First-principles data

Task: estimate the HSE06-D3(BJ)//r²SCAN+rVV10 result for the etch step (*O)Si(OH)3 + H2O(g) → *OH + Si(OH)4(g) (H2O breaking the last Si-O back bond, with a neighbouring group of the surface as the proton's relay; once the site has reacted with 1 H2O) on α-quartz SiO2(0001) with a geminal silanol density of 9.7 nm⁻² (1.44 nm² surface cell) (remark: r2SCAN+rVV10 missed its lab check on barriers; a higher saddle may lie on the way).
Answer: reaction barrier measured from the adsorbed initial state 1.86 eV, transition state energy ETS referenced to the free reactants 1.22 eV and activation energy of the reverse reaction starting from the adsorbed products 1.42 eV

Task: estimate the RPBE//r²SCAN+rVV10 result for the etch step (*Si)SiI3 + HF(g) + H2O(g) → *SiH + H2O(g) + SiI3F(g) (HF breaking the last Si-Si back bond, with H2O as the proton's relay) on hydrogen-terminated silicon (111) with one Si-H bond per top-layer atom (1.15 nm² surface cell) (remark: r2SCAN+rVV10 missed its lab check on barriers; the saddle covers only part of the step).
Answer: reaction barrier measured from the adsorbed initial state 1.97 eV, transition state energy ETS referenced to the free reactants 1.69 eV and activation energy of the reverse reaction starting from the adsorbed products 3.07 eV